First-principles data

CH3NH* → CH3N* + H* on Al/Cu-terminated θ-CuAl2(101) | rev-vdW-DF2 | length of the breaking N-H bond in the transition state 1.56 Å | magnitude of the imaginary vibrational wavenumber at the saddle point, slab kept rigid 1111 cm-1 | transition-state net Bader charge of the adsorbate -1.31 e | ΔE_ZPE‡ for the forward reaction -0.23 eV